First-principles data

When the reaction O-H* + Ge2H6 → O-GeH3* + GeH4 on a-SiO₂ slab with 4.1 surface OH per nm² (cell footprint 1.45 nm²) is calculated with optB88-vdW//r²SCAN+rVV10 (remark: r2SCAN+rVV10 missed its lab check on barriers; one patch of a glass that a learned potential made; the slab has a lower form), the barrier height measured from the adsorbed state is 2.07 eV and the transition-state level, with the zero of energy at the separated reactants is 1.34 eV.

We ran rev-vdW-DF2//r²SCAN+rVV10 on the reaction H2S(g) → SH* + H* (dissociative adsorption) at the two atoms of one dimer (bare Si and bare Si) on 2×1-reconstructed Si(001), otherwise Cl-terminated (cell cross-section 2.36 nm² parallel to the surface) (remark: r2SCAN+rVV10 missed its lab check on barriers) and found that its ΔE‡ (from the adsorbed state) is 0.25 eV, its ΔE‡ measured from the infinitely separated reactants is -0.89 eV and its activation energy of the reverse reaction is 1.68 eV.